Calculated properties

| formula | symmetry | theory | transverse speed of sound in a polycrystal [km/s] | elastic Debye temperature [K] |
|---|---|---|---|---|
| CsGeClI$_{2}$ | Pmmm, #47 | PBEsol | 1.593 | 159.8 |